We ran PBEsol on Cr2NiPt5 (space group I4/mmm, no. 139) and found that its density of states within about 0.2 eV of the Fermi energy is 1.238 states/eV per atom, its DOS spin polarization near EF is 57.65 %, its modulus of rigidity (Hill average) is 122.0 GPa, its aggregate Young's modulus Y (VRH) is 315.4 GPa, its C11 is 440.8 GPa and its C12 is 129.6 GPa.

When Zr2Zn3Al3 (space group Pmmm) (+1.5% biaxial strain in the (100) plane, other dimensions held) is calculated with PBEsol, the density of states within about 0.2 eV of the Fermi energy is 0.303 states/eV per atom, the strain energy Es is 5.645 meV/atom and the average in-plane stress (tensile positive) is 3.731 GPa.

When PdS2 (space group Pnnm, no. 58) (biaxially strained by +3.6% in the (100) plane, cell otherwise fixed) is calculated with HSE06, the density of states within about 0.2 eV of the Fermi energy is 0.381 states/eV per atom.

When Ca3IrO6 (space group Fm-3m, no. 225) is calculated with r²SCAN (remark: doubtful: two programs disagree under PBEsol), the density of states within about 0.2 eV of the Fermi energy is 0.691 states/eV per atom.

When TiMn2Fe5 (space group I4/mmm, no. 139) is calculated with LDA, the density of states within about 0.2 eV of the Fermi energy is 1.230 states/eV per atom, the DOS spin polarization near EF is -22.33 % and the largest local spin magnetic moment μ_spin is 0.830 μB.

When TaMoCo5Pt (space group P4/mmm, no. 123) is calculated with PBEsol, the density of states within about 0.2 eV of the Fermi energy is 0.735 states/eV per atom, the DOS spin polarization near EF is -14.34 %, the modulus of rigidity (Hill average) is 150.3 GPa, the aggregate Young's modulus Y (VRH) is 382.3 GPa, the C11 is 433.6 GPa and the C12 is 209.5 GPa.

When V5Te2 (space group I4/mmm, no. 139) (same cell size and shape as V5Se2) is calculated with r2SCAN+D3(BJ), the density of states within about 0.2 eV of the Fermi energy is 0.841 states/eV per atom.

When Ba4Pd (space group Pm-3m, no. 221) (same cell size and shape as Ba4Ni) is calculated with r²SCAN, the density of states within about 0.2 eV of the Fermi energy is 0.789 states/eV per atom, the modulus of rigidity (Hill average) is 8.89 GPa, the aggregate Young's modulus Y (VRH) is 22.76 GPa, the C11 is 30.42 GPa, the C12 is 10.67 GPa and the C44 is 8.29 GPa.